formula; space group; case; method; remark; result; measured
ordered PbZr0.5Ti0.5O3; Amm2; -; SevenNet-l3i5 (machine-learned potential); without LO-TO splitting; highest Γ-point phonon frequency 776 cm⁻¹; -
InN; P-6m2; -; GFN1-xTB (tight binding); doubtful: the cell is unstable against strain in DFT; "Hill-averaged shear modulus G_H 24.89 GPa; VRH-averaged elastic modulus E 69.36 GPa; VRH Poisson's ratio 0.393; v_L (polycrystal) 4.496 km/s; transverse sound velocity v_t of the polycrystalline aggregate 1.885 km/s; Debye temperature (elastic) 255.8 K"; InN (P63mc): Debye temperature 660 K (calorimetric, fit over narrow temperature range, heat capacity Debye fit)
AlCu2Ni; R-3m; -; EAM (force field); without LO-TO splitting; highest Γ-point phonon frequency 283 cm⁻¹; -
AuBi4; Ccce; -; PBE; -; DOS near E_F (about ±0.2 eV) 0.388 states/eV per atom; -
hafnium diselenide; -; nanosheet; SevenNet-0+D3(BJ) (machine-learned potential); without LO-TO splitting; highest Γ-point phonon frequency 208 cm⁻¹; -
Br6Cs2HgPb; P4/mmm; pressure: 3 GPa; PBE; -; "a-axis lattice constant 5.662 Å; c 11.14 Å; theoretical density 5.361 g/cm^3; mean nearest-neighbour distance 2.996 Å; shortest Pb–neighbor distance in the first coordination shell 2.831 Å; first-shell Pb bond distance (max.) 2.882 Å"; -
HO3PSn; -; nanosheet, uniaxial strain of +1.5% in the sheet plane, transverse to the shortest primitive vector; r2SCAN; -; "a-axis lattice constant 4.606 Å; b lattice parameter 6.335 Å; thickness between the outermost atoms 4.697 Å; shortest Sn–neighbor distance in the first coordination shell 2.113 Å; first-shell Sn bond distance (max.) 2.166 Å; in-plane transverse strain -0.103 %"; -
O6ReW; P4/mbm; -; MACE-MPA-0 (machine-learned potential); -; mean atomic volume 13.8 Å³/atom; -
ordered Rb0.5Na0.5O4Cl; R3m; -; MACE-MPA-0+D3(BJ) (machine-learned potential); -; E_f -0.80 eV/atom; -
O5Y2Zr; C2/c; -; SCAN; -; calculated bandgap energy 4.83 eV; -
Al3O6Sc; R3; -; LDA; -; calculated bandgap energy 5.06 eV; -
ordered Cd0.5Hg0.5Se; P3m1; under biaxial strain of -3% in the (11-20) plane; Stillinger-Weber (force field); without LO-TO splitting; highest Γ-point phonon frequency 258 cm⁻¹; -